## orthorhombic HgGeSe in No. 31, (001)-plane biaxial strain: +2.4%
LDA results
remark: doubtful
strain energy Es: 6.815 meV atom⁻¹

## FeB-type TiSi in No. 62, +1.2% [001]/[100] shear strain
PET-OMat-S (machine-learned potential) results
strain energy Es: 0.681 meV atom⁻¹
shear stress τ: 1.195 GPa

## Sc5Co4Pd in P4/mmm, -1% biaxial strain in the (001) plane
MACE-MPA-0 (machine-learned potential) results
strain energy Es: 2.031 meV atom⁻¹
average of the two in-plane principal stresses (tension taken as positive): -2.058 GPa

## LiNbO3-type ZnTiO3, [0001] axis strained by +3.6%, remaining dimensions unchanged
r2SCAN results
strain energy Es: 10.09 meV atom⁻¹
σ (uniaxial, tension positive): 8.860 GPa